Simulation summary

a free-standing (-111) slab of monoclinic (P21/c) ZrO₂ with 2 cation layers (bare) was studied in PBEsol on r²SCAN+rVV10 geometries (remark: not checked against measurements), where its E_surf (mean of both faces) equals 1.06 J/m², its E − E(bulk monoclinic P21/c) equals 731.5 meV per cation and its unsigned vacuum potential jump ΔV_vac between opposite faces equals 0.00 eV.